Q: What does PET-OMat-S (machine-learned potential) give for OsSb2 [Pnnm] (-1% uniaxial strain along [100]) (remark: without LO-TO splitting)?
A: The top optical phonon is 228 cm⁻¹.

Task: estimate the GGA-PBE result for monoclinic Si$_7$C$_4$Ge$_3$ [Cm] (uniaxial [001] strain of -1.5%).
Answer: longest distance from Si to its first shell of neighbours 2.027 Å and mean transverse strain 0.532 %

Task: estimate the GGA-PBE result for Cd2Zn2S3Se [P3m1] (remark: doubtful).
Answer: mean electronic relative permittivity 6.443 and long-wavelength refractive index (mean over directions) 2.538

Task: estimate the PET-OMAD-S+D3(BJ) (machine-learned potential) result for InB3N2P2 [Pmm2].
Answer: energy of formation 0.21 eV per atom